DFT results

Sr3NAs [Pnma], on the lattice of Ca3NAs by PBEsol (remark: doubtful: the gap is so narrow that the bands may be inverted) => hole effective mass (harmonic mean over directions) 0.502 m0
yttrium orthoaluminate (YAlO3) [Cm] by PBE (remark: doubtful) => hole effective mass (harmonic mean over directions) 1.026 m0
CaHgOS [P6_3mc] by LDA => hole effective mass (harmonic mean over directions) 0.349 m0, Voigt–Reuss–Hill shear modulus 19.29 GPa, Hill-averaged Young's modulus 53.33 GPa, elastic stiffness constant C11 110.5 GPa, elastic stiffness constant C12 61.94 GPa
LaGd3S6 [P3m1] by PBE => hole effective mass (harmonic mean over directions) 0.417 m0, maximum local spin moment 6.881 μB